Calculated properties

non-crystalline GeS₂, reaction Ge-S + NH3 → Ge-NH2 + H-S of one molecule with one Ge-S bond, one representative site, d(Ge–S) = 2.23 Å, ∠Ge–S–Ge = 109°, attacked Ge bound to 4 S, leaving S to 2 Ge
functional: transition-state theory on r²SCAN+rVV10
remark: not checked against measurements; a learned potential made the glass; a higher saddle may lie on the way; no tunnelling or back reaction
log₁₀ A (pre-exponential factor A in s⁻¹, with zero-point correction, 900 °C): 13.7